{"formula": "TlMnCl3", "sg": "Pnma", "experiment": "TlMnCl3 (phase not stated): density 4.74 g/cm³ (297 K, immersion in n-dodecane)", "xc": "r²SCAN+U", "crystallographic density D_x [g/cm^3]": 4.81, "energy relative to the most stable decomposition products [meV/atom]": 9}
{"formula": "TlIr5Se8", "sg": "C2/m", "xc": "r²SCAN+rVV10", "crystallographic density D_x [g/cm^3]": 10.02, "energy relative to the most stable decomposition products [meV/atom]": 125, "E_coh per atom [eV per atom]": 4.70}
{"formula": "CrFe2GaGe2", "sg": "Cmmm", "xc": "DFT (r2SCAN)", "crystallographic density D_x [g/cm^3]": 6.93, "E_coh per atom [eV per atom]": 3.91, "total density of states (TDOS) at E_F [per eV per atom]": 0.463}
{"formula": "AgAuTe2", "sg": "P-3m1", "xc": "r²SCAN+rVV10", "crystallographic density D_x [g/cm^3]": 9.48, "energy relative to the most stable decomposition products [meV/atom]": 127, "E_coh per atom [eV per atom]": 2.95, "total density of states (TDOS) at E_F [per eV per atom]": 0.55}
{"formula": "NaCu2SiO4", "sg": "I-42m", "xc": "DFT (r2SCAN)", "crystallographic density D_x [g/cm^3]": 4.68, "energy relative to the most stable decomposition products [meV/atom]": 61, "E_coh per atom [eV per atom]": 4.87, "total density of states (TDOS) at E_F [per eV per atom]": 0.31}
{"formula": "ThCoCu4", "sg": "Cmmm", "xc": "DFT (r2SCAN)", "crystallographic density D_x [g/cm^3]": 10.10, "energy relative to the most stable decomposition products [meV/atom]": 38, "E_coh per atom [eV per atom]": 4.46, "total density of states (TDOS) at E_F [per eV per atom]": 0.53}
{"formula": "Hg5Al2Cl8", "sg": "P-1", "xc": "r²SCAN+D4", "crystallographic density D_x [g/cm^3]": 5.18, "energy relative to the most stable decomposition products [meV/atom]": 5}
{"formula": "C14 Laves phase BaMg2", "xc": "DFT (r2SCAN)", "crystallographic density D_x [g/cm^3]": 3.03, "energy relative to the most stable decomposition products [meV/atom]": -26, "E_coh per atom [eV per atom]": 1.92, "total density of states (TDOS) at E_F [per eV per atom]": 0.82}
{"formula": "Fe3As", "sg": "P63/mmc", "xc": "DFT (r2SCAN)", "crystallographic density D_x [g/cm^3]": 7.97, "energy relative to the most stable decomposition products [meV/atom]": 40, "E_coh per atom [eV per atom]": 4.24, "total density of states (TDOS) at E_F [per eV per atom]": 0.53}
{"formula": "NaCu2O2(SO4)2", "sg": "C2/m", "xc": "DFT (r2SCAN)", "crystallographic density D_x [g/cm^3]": 3.50, "energy relative to the most stable decomposition products [meV/atom]": 150, "E_coh per atom [eV per atom]": 3.98}
{"formula": "K4(CO3)(O2)", "sg": "P21", "xc": "DFT (r2SCAN)", "crystallographic density D_x [g/cm^3]": 2.43, "energy relative to the most stable decomposition products [meV/atom]": 23, "E_coh per atom [eV per atom]": 4.12}
{"formula": "BSe", "sg": "R-3m", "xc": "r²SCAN+rVV10", "crystallographic density D_x [g/cm^3]": 4.59, "energy relative to the most stable decomposition products [meV/atom]": 12, "E_coh per atom [eV per atom]": 4.73}
{"formula": "Cs3BO3", "sg": "P63/m", "xc": "r²SCAN+rVV10", "crystallographic density D_x [g/cm^3]": 4.74, "energy relative to the most stable decomposition products [meV/atom]": 39}
{"formula": "KScSi2O5(OH)2", "sg": "P21", "xc": "r²SCAN+rVV10", "crystallographic density D_x [g/cm^3]": 2.68, "energy relative to the most stable decomposition products [meV/atom]": 49, "E_coh per atom [eV per atom]": 5.69}
{"formula": "UPdP", "sg": "P63/mmc", "xc": "DFT-PBE", "crystallographic density D_x [g/cm^3]": 10.90, "energy relative to the most stable decomposition products [meV/atom]": 74, "E_coh per atom [eV per atom]": 5.20, "total density of states (TDOS) at E_F [per eV per atom]": 1.58}
{"formula": "NiOsCu2Al6", "sg": "P3m1", "xc": "DFT (r2SCAN)", "crystallographic density D_x [g/cm^3]": 6.07, "energy relative to the most stable decomposition products [meV/atom]": 50, "E_coh per atom [eV per atom]": 4.63, "total density of states (TDOS) at E_F [per eV per atom]": 0.26}